Calculated properties

| Formula | Space group | Method | Result |
|---|---|---|---|
| InCo2Ta2Sb | I-42d | DFT-r2SCAN | electron effective mass mn* (density of states) 1.9 m₀; conduction-band effective DOS at 300 K 6.6e+19 cm⁻³; CB1–CB2 separation 0.00 eV; mh* 0.69 m₀; valence band DOS mass 1.3 m₀; effective DOS Nv (T = 300 K) 3.7e+19 cm⁻³ |
| NbV3Ru2 | Cmmm | DFT-r2SCAN | shortest V–Ru bond length 2.58 Å; shortest Nb–V bond length 2.62 Å |